| Crystal | Symmetry | Functional | Mean Bader basin volume (Al) [Å³] | Mean Bader basin volume (Sn) [Å³] | Mean Bader basin volume (Te) [Å³] |
|---|---|---|---|---|---|
| SnAl$_{4}$Te$_{7}$ | Pmn2$_{1}$, #31 | r²SCAN+rVV10 | 8.5 | 36.3 | 47.7 |